formula	symmetry	system	theory	remark	result
an O vacancy with added S near the interface of amorphous HfO2 on amorphous InGaZnO4	-	0.8 Å into the amorphous InGaZnO4 from interface 1	HSE	one site in one model; a metastable level; the glass itself may hold the carrier; the passivant doesn't stay bonded at the defect; includes a wider rearrangement of the stack; an unsure charge correction; this method missed its lab check	E(+6/+5) − E_V, with E_V of amorphous InGaZnO4 2.20 eV
tetragonal HfSiO4	I41/amd	copper incorporated on the hafnium sublattice (Cu_Hf), charge -1, spin 1, about C2v symmetry, nucleus: Hf with 8 O at 2.12 to 2.29 Å, 3.45 Å from the atom with the most spin, mean of 2 alike	HSE	hardly checked against measurements for such a metal; the isotropic part lacks core polarization	¹⁷⁷Hf A-tensor eigenvalue of smallest magnitude -3.28 MHz; hafnium-177 hyperfine interaction tensor eigenvalue with the middle absolute value -3.77 MHz; hafnium-177 hyperfine interaction tensor eigenvalue farthest from zero -3.88 MHz
amorphous In-Ga-Zn oxide (In:Ga:Zn = 1:2:1)	-	O atom (bonded to 2 In, 1 Ga and 1 Zn; 3.38 Å from the defect) at interstitial H (charge +1; as a hydroxyl; nearest metals In at 2.6 Å, Zn at 2.7 Å, In at 2.8 Å, Zn at 2.9 Å and In at 3.0 Å)	r²SCAN	not checked against measurements; a learned potential made the glass; without the cell's charged background, about 0.2 eV higher per unit of positive charge; with the core hole its sign may differ	ΔE_B(O 1s, initial state) with respect to the pristine-film O average -0.11 eV; O 1s binding energy shift in the initial-state approximation, relative to the same atom without the defect 0.31 eV
amorphous In-Zn-O with In:Zn = 1:2	-	Zn atom (neighbours O at 1.88, 1.98 and 2.08 Å; H at 1.60 Å; nearest metal Zn at 2.58 Å; 1.6 Å from the defect) at interstitial H (charge -1; as H on metal; nearest metals Zn at 1.6 Å, Zn at 1.7 Å, Zn at 3.2 Å, Zn at 3.2 Å and Zn at 3.2 Å)	LAK on r2SCAN geometries	such values missed their lab check; a learned potential made the glass; usually not the lowest form at this charge; the sign means little, as η is near 1	C_Q (e²qQ/h) of ⁶⁷Zn 26.6 MHz; quadrupole asymmetry parameter η 0.95
•N≡Ga3 dangling bond with the N replaced by Se, near the interface of SiO2 on polar-face GaN	-	1.1 Å from the SiO2/N-face GaN(000-1) interface (interface 2), on the GaN side	HSE	one site in one model; its depth differs with its charge; this method missed its lab check	ε(+2/+1) − E_VBM, GaN 0.15 eV
4H-SiC	-	niobium incorporated on the silicon sublattice (Nb_Si), 4H polytype, charge -1, spin 1, on the quasi-cubic site of Si, about C3v symmetry, nucleus: Nb with 5 C at 2.08 to 2.78 Å, part of the defect and with the most spin	PBEsol on HSE06 geometries	-	integrated spin magnetization in the atom's Voronoi volume 1.063 electrons
mono-H-terminated Ge(111), one H per top-layer Ge	-	etch step (*Ge)3GeI + I2(g) → (*Ge)2GeI2 + *GeI (I2 breaking the Ge-Ge back bond), 1.25 nm² supercell	r2SCAN+rVV10	this method missed its lab check on barriers; a lower path may exist; other bonds change too	energy barrier from the adsorbed state 1.94 eV; E_TS − E_separated reactants 1.51 eV; overall activation energy, taken as the largest climb from any state to a later one 1.94 eV
O-Hf2 dangling bond near the amorphous-HfO2/monolayer-MoS2 heterointerface	-	within non-crystalline HfO2, 1.2 Å from interface no. 1	HSE06+D3(BJ)	one site in one model; a metastable level; the glass itself may hold the carrier; this method missed its lab check; includes rebonding	total mass-weighted displacement, 0/-1 9.2 amu^½ Å
a Ge dangling bond (backed by three O) near the interface of GeO2 on Ge(001)	-	3.7 Å into the amorphous GeO2 from interface 2, total charge 0, reaction: Ge• + H2O → Ge-OH + H	r²SCAN	one path at one site in one model; the released atom ends up bonded, not free; the reactants have a lower arrangement; not checked against measurements	initial-state energy relative to the isolated neutral dangling bond and gas-phase H2O -0.35 eV
GeSe2 in the amorphous state	-	one He atom, transition-state structure in one cell's limiting constriction, whose centre lies 2.58 Å from the nearest atom of the undistorted network, shortest contact 2.72 Å from guest He to host Se	r2SCAN+rVV10	a learned potential made the glass	Bader atomic charge Q(He) -0.04 e; max. glass-atom displacement 0.28 angstrom; deformation energy of the glass 0.07 eV
conversion of adsorbed CH3CH2I to adsorbed C2H5 plus adsorbed iodine on Ru(0001) covered beforehand by 1.3 hfac per nm²	-	1.59 nm² cell, hfac: hexafluoroacetylacetonate	rev-vdW-DF2	this method missed its lab check on clean surfaces' barriers; any barrier to entering the layer is left out; further bonds break past the saddle	transition-state energy relative to the gas-phase reactant -1.48 eV
MeOH adsorbed on AlN(0001), with OH on three in four of the top Al atoms and H2O on the rest	-	molecular adsorption, coverage 1.00 nm⁻²	r2SCAN+rVV10	the slab has an unscreened polarization field; the surface is metastable, as it has a lower form	net Bader charge of the adsorbate 0.02 e; change in vacuum level on adsorption -0.25 eV
rhombohedral LaAlO3	R-3c	Hf on Al's site next to Mg on Al's site, charge 0	r²SCAN	such values missed their lab check	initial-state chemical shift of the oxygen 1s binding energy, referenced to the perfect lattice, for the atom with the higher value of 2 distinct kinds lying 3.9 Å from the centre of the defect 0.37 eV
the reaction Ir(CH2CHCH)* → Ir* + CH2CHCH* on Si-terminated IrSi(011) (axes b < a < c) precovered with 15.3 Si per nm²	-	1.57 nm² cell	harmonic transition-state theory on RPBE//rev-vdW-DF2	the surface itself rearranges; an adsorbed state may be short-lived; the layer is metastable; the barrier may be too low, as DFT didn't follow the whole path; may be too fast, as any rise to the separated fragments isn't counted	log10 of the site-normalized backward rate constant in s⁻¹ at unit coverages, 300 °C 4.5
bare GaAs(110)	-	band of the antisymmetric C-H stretch of CH3 bonded to N (the lower in wavenumber of 2 such; 2 modes per cell) at the reacting site after the step SiMe3(NMe2) → SiMe3* + NMe2*, 1.4 nm² surface cell	r2SCAN+rVV10	the product may have lower forms	mean length of the bonds involved in the stretch 1.102 angstrom; Cartesian IFC between the bonded atoms in the bond direction 27.0 eV/Å²
rutile GeO2	-	antimony incorporated on the germanium sublattice (Sb_Ge), lowest-energy configuration for each charge state	HSE	not checked against measurements	change in defect formation energy at -1.5% volumetric strain under hydrostatic deformation, charge state +1, Fermi level at the VBM 152 meV; change in defect formation energy at +1.5% volumetric strain under hydrostatic deformation, charge state +1, Fermi level at the VBM -146 meV; E_form(ε_biax = -2%) − E_form(ε_biax = 0), (001) plane, q = +1, E_F = E_V 210 meV; E_form(ε_biax = +2%) − E_form(ε_biax = 0), (001) plane, q = +1, E_F = E_V -186 meV; change in defect formation energy at -1% strain under uniaxial stress along [100], charge state +1, Fermi level at the VBM 20 meV; change in defect formation energy at +1% strain under uniaxial stress along [100], charge state +1, Fermi level at the VBM -34 meV
gas-phase dissociative ionization e⁻ + Sc(NEtMe)2(OH) → Sc(NEtMe)(OH) + NEtMe⁺ (rearranged) + 2 e⁻	-	-	B2GP-PLYP-D3(BJ)//ωB97X-D3(BJ)	not checked against measurements	thermochemical threshold at 0 K 8.95 eV
wz-AlN:Li,P with 4.17% Li and 4.17% P as percentages of all cation sites	-	cell and ions relaxed to zero stress, single Al44Li2P2N48 SQS cell	HSE06 on r2SCAN+rVV10 geometries	this method missed its lab check	theoretical band gap (counting any defect levels) 4.56 eV
extra O atom at an interstitial site near the amorphous HfO2/amorphous In3GaZn2O8 interface	-	4.3 Å into the amorphous In3GaZn2O8 from interface 2, bonded to 2 In + 2 Zn at charge +2, bonded to 3 In + 1 Zn at charge -2, Fermi level at the VBM of amorphous In3GaZn2O8, against O2 molecules	HISS	one site in one model; the defect moves or rebonds away from this site; its depth differs with its charge; not checked against measurements	formation energy of the defect with charge q = +2 -1.78 eV
P at the coincidence interface of Cu(111) with C-terminated 3C-SiC(-1-1-1)	-	one solute atom per 0.72 nm², matched at 13:9 surface cells, rotated by 13.9°, SiC strained by -1.4% and -1.4%	RPBE	the same calculation in r2SCAN missed its lab check; an idealized interface, with no sites tried inside the SiC; includes a transfer of charge that parted faces wouldn't have	Δ(2γ_int) per solute atom in the Rice-Wang model, solute on the SiC fracture surface (negative = embrittling) -0.86 eV
aqueous etching of the Ge-O bond in a Ge(GeH3)2(OH)-OGeH3 cluster modelling native germanium oxide by anionic HF2⁻	-	1 M etchant, 3 more waters treated explicitly, associative channel	ωB97M-V/C-PCM//B3LYP-D4	this method missed its lab check; the change with temperature is unreliable	log10 of the Eyring rate constant per bond (s⁻¹) at 80 °C and 1 M etchant 3.5
gaseous Sr(C13H22N)2 (C13H22N has SMILES Cc1c(C)c(CCN(C)C)[c-](C)c1C)	-	derived from a hypothetical crystal (space group R-3c, 6 formula units per primitive cell) with the packing of the Ba analogue	rev-vdW-DF2	-	total dipole moment μ_tot 5.04 D; average Sr–C bond length 2.830 angstrom; average Sr–N bond length 2.802 angstrom
HBr(ads) on the mixed Sc–Si termination of ScSi(010) (unit cell edges c < a < b)	-	-	rev-vdW-DF2	some starts fell apart, so it may be short-lived	minimum adsorbate–surface Br–Sc distance 3.05 angstrom; Br–H bond length in the adsorbate 1.50 angstrom
amorphous Ga-Zn-O with Ga:Zn = 2:1	-	Ga atom (bonded to 5 O; to 4 O without the defect; 2.40 Å from the defect) at interstitial H (charge -1; as a hydroxyl; nearest metals Ga at 2.4 Å, Zn at 2.7 Å, Ga at 2.7 Å, Ga at 3.0 Å and Zn at 3.1 Å)	HSE06 on r2SCAN geometries	such values missed their lab check; a learned potential made the glass; metals trap two of the electrons; the sign means little, as η is near 1	gallium-71 quadrupolar coupling C_Q 15.4 MHz
amorphous HfO2 on amorphous Al2O3	-	O vacancy (charge +2; 0.1 Å into the amorphous Al2O3 from the interface; nearest its centre are O at 2.1 Å, Al at 2.1 Å and O at 2.4 Å) in a stack	PBEsol on HSE06 geometries	atoms' shifts narrowly missed their lab check; one small model of the interface; includes a wider rearrangement of the stack; atoms move off their sites; a lower structure may be missing	O 1s ΔBE due to the defect (initial state, single atom, r = 2.1 Å from the defect centre) 0.74 eV; Al 2p ΔBE due to the defect (initial state, single atom, r = 2.1 Å from the defect centre) 0.23 eV; O 1s ΔBE due to the defect (initial state, single atom, r = 2.4 Å from the defect centre) 0.57 eV; Hf 4f ΔBE due to the defect (initial state, single atom, r = 2.4 Å from the defect centre) 0.32 eV; O 1s ΔBE due to the defect (initial state, single atom, r = 2.5 Å from the defect centre) 0.45 eV; defect-induced O 1s BE shift without final-state effects (one atom 2.7 Å from the defect center, lower signed value of the 2 site types there) 0.47 eV
gas-phase reaction Al(CH3)F2 + HF → AlF3 + CH4	-	-	CCSD(T)//ωB97X-D3(BJ)	the same calculation in ωB97M-V missed its lab check on activation energies	enthalpic barrier at 298 K from infinitely separated reactants along the singlet reaction path -19.0 kJ mol⁻¹
aqueous YCl2(H2O)-OY(OH)2(H2O) + HF reaction (Y–O cleavage, Y2O3 cluster model)	-	3 additional explicit H₂O, etchant at 1 mol L⁻¹, path starting with binding of the new group at the metal center	PBE0-D3(BJ)/SMD//B3LYP-D4	this method missed its lab check; another path, with a much lower barrier, may be taken instead; the metal has fewer neighbors than in many solids, so may react far more easily than its film; the metal may hold too few waters; ωB97M-V's barriers on metals are below measured ones; forms with a further bridge, which can be much lower, were left out	Gibbs free energy barrier at 25 °C (largest rise from the reactants or any preceding minimum) 42.4 kJ mol⁻¹; log10 of the Eyring rate constant per bond (s⁻¹) at 25 °C and 1 M etchant 5.4
α-quartz SiO2(0001) with 9.7 geminal silanols per nm²	-	C atom (in C6H20AlN3; bonded to 3 H and N; C-N 1.45 Å) of reacted Al(NMe2)3 (turned into C6H20AlN3 (with H2 from the slab, on O)), coverage 0.70 per nm²	r2SCAN+rVV10	other products may be lower	shortest C–H bond length 1.09 angstrom; d_max(C–H) 1.10 angstrom; vertical position with respect to the top non-H surface atom prior to adsorption 2.2 angstrom
cubic BN	F-43m	beryllium–vacancy defect pair (Be_B–V_N), charge -1, spin 1/2, about Cs symmetry, nucleus: Be with 3 N at 1.67 to 1.70 Å, part of the defect, 2.48 Å from the atom with the most spin	HSE	-	isotropic part of the beryllium-9 hyperfine coupling tensor 3.46 MHz; axial hyperfine constant (A∥ − a_iso)/2 of the ⁹Be nucleus -0.98 MHz; quadrupole interaction constant eQV_zz/h for ⁹Be 0.78 MHz; η 0.01; integrated spin magnetization in the atom's Voronoi volume 0.035 electrons; spin-up minus spin-down s occupation in the atom's PAW sphere -0.003 electrons
amorphous In-Ga-Zn oxide (In:Ga:Zn = 3:1:2)	-	O atom (neighbours In at 2.08 Å (which has 5 O), In at 2.11 Å (4 O), In at 2.15 Å (5 O); 2.4 Å from the defect) at an O vacancy (charge 0; the missing O was bonded to 4 In; nearest metals In at 1.7 Å, In at 2.1 Å, In at 2.2 Å, In at 2.4 Å and Ga at 3.4 Å), 1 eV broadening, energy scale calibrated to ZnO's measured peak	LAK with a full core hole on r2SCAN geometries	not checked against measurements; a learned potential made the glass; includes a lasting rearrangement of the glass	O K-edge absorption cross section at the 1st of 4 peaks 0.68 Mb; cross section at the 2nd of 4 maxima in the O K-edge NEXAFS 0.71 Mb; oxygen K-edge X-ray absorption cross section at peak 3 of 4 0.70 Mb; O K-edge XAS intensity at the top of peak 4 of 4 (as a cross section) 0.41 Mb
surface reaction Ta(CH3O)4N(ads) + H(ads) → Ta(CH3O)3N(ads) + CH3OH(ads) on N-terminated ε-TaN(10-11)	-	-	rev-vdW-DF2	this method missed its lab check; the saddle is only one stage's, and another may be higher; a lower path, on which other bonds change too, may exist; a much lower path may exist; DFT didn't follow the whole path	energy barrier measured from the isolated adsorbed reactants 1.95 eV
the reaction SiFI* → SiF* + I* on Si-terminated ZrSi2(021) (axes c < a < b)	-	-	rev-vdW-DF2	not checked against measurements	reaction energy with each species adsorbed separately -0.96 eV